Computed values

formula; space group; system; method; remark; result
Ag₂BaAs₂; I4/mmm, No. 139; -; GGA-PBE; -; DOS near E_F (about ±0.4 eV) 0.348 states/eV per atom
Al₆CoRh₃Ru₂; Pmmm, No. 47; Fe_Rh (8-fold site), Fe doping level: 8.33%; GGA-PBE; -; "DOS near E_F (about ±0.4 eV) 0.364 states/eV per atom; spin polarization P close to the Fermi level -16.86 %; largest local magnetic moment (spin contribution) 1.694 μB"
B2 IrLu; Pm-3m, No. 221; neutral V_Ir, calculated in a cell of 32 atoms; DFT-LDA; doubtful: the average over energy may be far from the value at the Fermi level itself, and can even change the other way; DOS near E_F (about ±0.4 eV) 0.443 states/eV per atom
Zr₆CN₅; P-3m1, No. 164; neutral V_Zr (site 2 of 3), calculated in a cell of 36 atoms; r²SCAN; -; DOS near E_F (about ±0.4 eV) 0.252 states/eV per atom